optB86b-vdW run on LaCuGa2Al4 (space group P4/mmm) finished: calculated VBM–CBM gap = 0.00 eV
DFT-HSE06 run on ordered InAs₀.₂₅P₀.₇₅ (space group Pm3̄m) finished: calculated VBM–CBM gap = 0.00 eV